L10 iron palladium | PBEsol (remark: doubtful: it includes the strain energy of another functional's geometry) | enthalpy of formation -0.04 eV/atom
Cs2RbTaO8 (space group I-42m) | PBE (remark: doubtful) | mh* (harmonic average over directions) 4.879 mₑ
zinc silicon nitride (ZnSiN2) (space group R3m) | PBEsol | mean atomic volume 10.5 A^3/atom
KYS2 (space group R-3m), +3% uniaxial strain along [1-100] | MACE-MPA-0 (machine-learned potential) | E(ε) − E(0) 5.372 meV/atom | stress along the uniaxial loading direction (positive for tension) 2.194 GPa
Li5F3Cl2 (space group R-3m), at 6 GPa | LDA (VWN) | calculated Eg (direct) 4.545 eV
hcp Cu (space group P63/mmc) | r²SCAN | lowest zone-center optical phonon frequency (negative if imaginary) 109.0 cm-1
TiAsCl (space group P3m1), +0.5% biaxial strain in the (0001) plane | PBE+D3(BJ) | lattice parameter a 3.474 Å | lattice parameter c 5.902 Å | ρ 4.260 g/cm3 | mean NN distance 2.504 Å | smallest first-neighbour distance of arsenic 2.477 Å | d_max from As to its first coordination shell 2.477 Å
WZrGe2Si2 (space group Amm2), on the lattice of WMoGe2Si2 | PBE | calculated band gap Eg 0.00 eV
SrAu2 (space group P6/mmm), -1.5% biaxial strain in the (0001) plane | PBE | electronic density of states near the Fermi level (within about 0.2 eV) 0.336 states/eV per atom | average electron speed at the Fermi level 7.901 10⁵ m/s | E(ε) − E(0) 5.277 meV/atom | mean in-plane normal stress in the tension-positive convention -2.051 GPa
Zn4SnSiO8 (space group I-4), on the lattice of Zn4GeSiO8 | PBE | electron effective mass 0.27 mₑ
H-lanthanum borate (space group P2_1/m), +2% uniaxial strain along [001] | HSE06 | calculated band gap Eg 6.19 eV
InAlSe3 (space group P63/mmc) | r²SCAN | calculated band gap Eg 0.36 eV